Computed values

When Ta2CrIr (P4/mmm) (at 8 GPa) is calculated with MACE-MPA-0 (machine-learned potential), the average volume per atom is 14.9 Å³ per atom.